Computed values

formula; space group; system; theory; result
orthorhombic GeO4Rh; Cmmm; [010] axis strained uniaxially by +1%; TPSS; near-Fermi-level density of states (DOS, window half-width ≈ 0.2 eV) 0.491 states/eV per atom
orthorhombic Ca2CuO3; Immm; (100) plane strained biaxially by -1%; r²SCAN; "near-Fermi-level density of states (DOS, window half-width ≈ 0.2 eV) 0.113 states/eV per atom; strain energy per atom 2.989 meV/atom; average in-plane stress (tensile positive) -3.936 GPa"
orthorhombic N2TiW2Zr; Amm2; -; HSE; near-Fermi-level density of states (DOS, window half-width ≈ 0.2 eV) 0.532 states/eV per atom
SrMgAuGa; R3m; -; r²SCAN; "near-Fermi-level density of states (DOS, window half-width ≈ 0.2 eV) 0.544 states/eV per atom; unscreened plasma energy averaged over polarisation directions 4.512 eV; bare in-plane plasma frequency ωp,ab 5.124 eV; intraband plasma energy for polarisation parallel to the c axis 2.923 eV; directionally averaged resistivity–mean free path product 17.30 10⁻¹⁶ Ω m²; (ρλ)_ab 14.07 10⁻¹⁶ Ω m²"
SnSi3; Cmcm; -3% biaxial strain in the (001) plane, other dimensions held; r²SCAN; "near-Fermi-level density of states (DOS, window half-width ≈ 0.2 eV) 0.093 states/eV per atom; strain energy per atom 26.82 meV/atom; average in-plane stress (tensile positive) -6.496 GPa"
tetragonal AlCuPt2; I4/mmm; -; r²SCAN; "near-Fermi-level density of states (DOS, window half-width ≈ 0.2 eV) 0.229 states/eV per atom; mean Fermi speed 10.08 10⁵ m/s; unscreened plasma energy averaged over polarisation directions 6.947 eV; bare in-plane plasma frequency ωp,ab 6.001 eV; intraband plasma energy for polarisation parallel to the c axis 8.530 eV; directionally averaged resistivity–mean free path product 10.96 10⁻¹⁶ Ω m²"
YZrNi4Ga2; P-6m2; -; HSE; near-Fermi-level density of states (DOS, window half-width ≈ 0.2 eV) 0.570 states/eV per atom
β-BMo; -; under biaxial strain of +3.6% in the (100) plane, other dimensions fixed; WC; "near-Fermi-level density of states (DOS, window half-width ≈ 0.2 eV) 0.508 states/eV per atom; mean Fermi speed 5.385 10⁵ m/s"
hexagonal CaSnZn; P63/mmc; -; optB88-vdW; near-Fermi-level density of states (DOS, window half-width ≈ 0.2 eV) 0.197 states/eV per atom
monoclinic Al5Ti; Cm; -; r²SCAN; "near-Fermi-level density of states (DOS, window half-width ≈ 0.2 eV) 0.474 states/eV per atom; unscreened plasma energy averaged over polarisation directions 5.517 eV; directionally averaged resistivity–mean free path product 11.49 10⁻¹⁶ Ω m²"
tetragonal CuHfNbTi; P4mm; lattice fixed to that of HfTiNbAu; HSE; "near-Fermi-level density of states (DOS, window half-width ≈ 0.2 eV) 0.904 states/eV per atom; mean Fermi speed 4.008 10⁵ m/s"
ScPtSn; F-43m; -; r²SCAN; "near-Fermi-level density of states (DOS, window half-width ≈ 0.2 eV) 0.832 states/eV per atom; mean Fermi speed 3.839 10⁵ m/s; unscreened plasma energy averaged over polarisation directions 4.334 eV; directionally averaged resistivity–mean free path product 11.97 10⁻¹⁶ Ω m²"